DFT results

* monoclinic S1 Se1 Sn3 Te1 [C2/m], ordered C2 structure with 57% unlike-atom pairs: optB88-vdW (remark: doubtful: the cell's symmetry or starting geometry may have kept it from a lower structure) volume 29.7 Å³ per atom
* rhombohedral C1 Ta2 Zn2 [R-3m]: r2SCAN volume 14.5 Å³ per atom
* CoPt3Ni2Si3 [Imm2]: HISS volume 13.1 Å³ per atom
* orthorhombic Fe1 Pd1 Sb2 Sr1 [F222]: PBEsol net moment 0.00 μB per atom
* trigonal Ba3 Ca1 Ge2 O9 [P-3m1]: MACE-MPA-0 (machine-learned potential) elastic constant C44 49.48 GPa, Poisson's ratio (Hill average) 0.292, longitudinal speed of sound in a polycrystal 5.225 km/s, transverse speed of sound in a polycrystal 2.832 km/s, elastic Debye temperature 388.5 K
* hexagonal GeSb4Te7 [P-3m1]: r2SCAN+rVV10 volume 31.8 Å³ per atom
* tetragonal Ag2 Ta3 [I4/mmm]: PBEsol density of states within about 0.2 eV of the Fermi level 0.590 states/eV per atom
* tetragonal B2 Mo2 Ta1 [P4/mbm], biaxial ε∥ = +2.4%, (001) plane: r2SCAN volume 12.2 Å³ per atom
* L12 Ni3Pt [Pm-3m]: SevenNet-l3i5 (machine-learned potential) volume 12.2 Å³ per atom
* trigonal Mg1 Pb1 Sn1 Te3 [P3m1], uniaxial strain ∥ [0001]: -1.5%: PET-OMat-S (machine-learned potential) volume 31.6 Å³ per atom
* rhombohedral Cl6 Co1 Rh1 [R-3], at 6 gigapascals: rMS-RPBEl density of states within about 0.2 eV of the Fermi level 0.819 states/eV per atom, spin polarisation near the Fermi level 32.02 %, largest spin moment on one atom 2.305 μB
* trigonal Bi1 Ga1 O6 W1 [P312]: MS2 (remark: doubtful: it includes the strain energy of another functional's geometry) energy of formation -1.78 eV per atom
* orthorhombic At1 Hf1 N1 [Pmmn]: LDA calculated band gap 0.88 eV
* trigonal S4 Te2 Ti3 [P-3m1]: r2SCAN+D3(BJ) density 4.493 g/cm³, mean distance to the nearest neighbour 2.493 Å, lattice constant a 3.510 Å, lattice constant c 18.26 Å, mean distance from the Ti site to its first shell of neighbours 2.416 Å
* ZnSiP2 [Aem2], on the lattice of ZnGeP2: r2SCAN mean distance to the nearest neighbour 2.281 Å, mean distance from the Si site to its 4 nearest neighbours 2.298 Å
* Pt4AgZn3 [I4/mmm]: SevenNet-l3i5 (machine-learned potential) energy of formation -0.44 eV per atom
* tetragonal Br1 Cu1 Eu1 S1 [P4/nmm]: SevenNet-l3i5 (machine-learned potential) (remark: without LO-TO splitting) top optical phonon 186 cm⁻¹
* NiAs-type barium oxide [P63/mmc], biaxial ε∥ = -3%, (10-10) plane: LDA (remark: doubtful) hole mass (harmonic mean over directions) 0.833 m_e
* tetragonal triiron boride [I-42m]: PET-OMat-S (machine-learned potential) volume 9.6 Å³ per atom
* KPtF3 [Pm-3m]: r2SCAN (remark: doubtful) volume 16.1 Å³ per atom
* HfTe [P4/nmm]: LDA (VWN) density of states within about 0.2 eV of the Fermi level 0.639 states/eV per atom, mean Fermi velocity 3.136 10⁵ m/s
* monoclinic Fe1 Nb2 S6 [Cm], ordered Cm structure with 56% unlike-atom pairs: rVV10 density of states within about 0.4 eV of the Fermi level 0.278 states/eV per atom, spin polarisation near the Fermi level -6.05 %, largest spin moment on one atom 0.708 μB, energy relative to the Cm order with 67% unlike pairs 31.23 meV/atom
* monoclinic Be1 Mg1 S6 Zn4 [Cm]: r2SCAN0 calculated smallest direct gap 4.885 eV
* tetragonal In1 Mn2 Rh3 [P4/mmm]: PBEsol lattice constant a 3.051 Å, lattice constant c 9.216 Å, density 10.32 g/cm³, mean distance to the nearest neighbour 2.622 Å, shortest distance from In to its first shell of neighbours 2.754 Å, longest distance from In to its first shell of neighbours 3.150 Å